Simulation summary

Co3Ag (space group I4/mmm) by EAM (force field) → minimum optical phonon frequency ω_min at the Γ point (imaginary modes negative) 140.4 1/cm
AgCuNiSn (space group F-43m) by PET-OMat-S (machine-learned potential) → minimum optical phonon frequency ω_min at the Γ point (imaginary modes negative) 124.1 1/cm
Ga2Al2As3Sb (space group R3m) by PET-MAD-S 1.6 (machine-learned potential) → minimum optical phonon frequency ω_min at the Γ point (imaginary modes negative) 48.51 1/cm
FeNi2 (space group I4/mmm) by DFT-PBE → minimum optical phonon frequency ω_min at the Γ point (imaginary modes negative) 172.6 1/cm
ordered InTe0.5Se0.5 (space group R3m) by PET-OMat-S+D3(BJ) (machine-learned potential) → minimum optical phonon frequency ω_min at the Γ point (imaginary modes negative) 33.39 1/cm
RhCo (space group P-6m2) by DFT-PBE → minimum optical phonon frequency ω_min at the Γ point (imaginary modes negative) 148.4 1/cm
SnSi2Ge3 (space group P3m1) by DFT-PBEsol → minimum optical phonon frequency ω_min at the Γ point (imaginary modes negative) 48.54 1/cm
TaSiC2 (space group P63mc) by PET-OMat-S (machine-learned potential) → minimum optical phonon frequency ω_min at the Γ point (imaginary modes negative) 60.15 1/cm